Calculated properties

At the r2SCAN+rVV10 level, Pm-3m ScPt3(100) deposited on Fm-3m CaS(100), fit 2 (remark: this method failed a lab check: work of separation) shows an ideal work of separation (W_sep) of 1.35 J m-2.
At the r2SCAN+rVV10 level, P-3m1 MgCl2(0001) deposited on P63mc MgTe(10-10) shows an ideal work of separation (W_sep) of 0.124 J m-2, a closest atomic contact across the interface of 3.62 Å and a dipole-induced potential shift at the interface of -0.211 eV.
At the r2SCAN+rVV10 level, P63/mmc BN(0001) on F-43m CdTe(110) shows an ideal work of separation (W_sep) of 0.209 J m-2, a closest atomic contact across the interface of 3.57 Å and a dipole-induced potential shift at the interface of -0.163 eV.
At the r2SCAN+rVV10 level, Cmce Ga(111) deposited on Fm-3m CaS(100) (remark: this method failed a lab check: work of separation) shows an ideal work of separation (W_sep) of 0.718 J m-2.
According to r2SCAN+rVV10, Fm-3m RbI(110) deposited on P63/mmc K3As(0001) has an ideal work of separation (W_sep) of 0.265 J m-2, a closest atomic contact across the interface of 3.48 Å and a dipole-induced potential shift at the interface of 0.162 eV.
According to r2SCAN+rVV10, Fm-3m KBr(110) deposited on Cmce BaSiN2(010), fit 2 has an ideal work of separation (W_sep) of 0.356 J m-2, a closest atomic contact across the interface of 2.78 Å and a dipole-induced potential shift at the interface of 0.716 eV.
According to r2SCAN+rVV10, Pm-3n Nb3Pt(100) deposited on Pna21 MgSiN2(010) (remark: this method failed a lab check: work of separation) has an ideal work of separation (W_sep) of 3.03 J m-2.
At the r2SCAN+rVV10 level, Pa-3 MgTe2(100) deposited on P21 HfZrO4(001) [ferroelectric hafnia (100)] shows an ideal work of separation (W_sep) of 0.819 J m-2, a closest atomic contact across the interface of 2.04 Å and a dipole-induced potential shift at the interface of 0.292 eV.
According to r2SCAN+rVV10, P63mc InN(0001)A on I4/mcm KInTe2(110) has an ideal work of separation (W_sep) of 0.929 J m-2, a closest atomic contact across the interface of 2.66 Å and a dipole-induced potential shift at the interface of 1.02 eV.
At the r2SCAN+rVV10 level, R-3m CaCN2(01-12) deposited on Pn-3m SiC2N4(110) shows an ideal work of separation (W_sep) of 0.759 J m-2, a closest atomic contact across the interface of 1.73 Å and a dipole-induced potential shift at the interface of -0.793 eV.
According to r2SCAN+rVV10, Pnma Ru4Si3(001) deposited on Pmc21 AlGaN2(010) [wurtzite (10-10)] (remark: this method failed a lab check: work of separation) has an ideal work of separation (W_sep) of 2.62 J m-2.
At the r2SCAN+rVV10 level, Pm-3m TmIn3(100) deposited on Fm-3m CaO(100) (remark: this method failed a lab check: work of separation) shows an ideal work of separation (W_sep) of 0.761 J m-2.